{"formula": "(100)-oriented Si₀.₅Ge₀.₅ with a bare surface (tilted dimers, p(2×2) superstructure)", "case": "Xe atom (no bond to the surface) of reacted XeF2 (split into Xe (with no bond to the surface) and 2 × F (on Si)), coverage 0.82 per nm²", "xc": "PBEsol ΔSCF on r²SCAN+rVV10 geometries", "remark": "not checked against measurements; one random arrangement of the alloy; other products may be lower", "Xe 3d5/2 XPS peak shift in binding energy, referenced to Xe with 2 bonded F neighbours in XeF₂ vapour [eV]": -4.33}